Calculated properties

amorphous InGaZnO4 of low density (5.53 g/cm³), In atom (with a share of the trapped electrons; neighbours O at 2.09, 2.15, 2.22 and 2.28 Å; nearest metal In at 2.68 Å; 4.54 Å from the defect) at an O vacancy holding one H (charge -1; as H on metal; the missing O was bonded to 1 In, 1 Ga and 1 Zn; nearest metals Ga at 1.8 Å, Zn at 1.9 Å, In at 2.6 Å, Ga at 2.8 Å and Ga at 3.4 Å) by LAK ΔSCF on r2SCAN geometries (remark: not checked against measurements; a learned potential made the glass; metals trap two of the electrons, and in HSE06 such forms are almost never as stable as charge +1; without the cell's charged background, about 0.2 eV higher per unit of positive charge) -> In 3d binding energy relative to the average for indium in the defect-free film -0.26 eV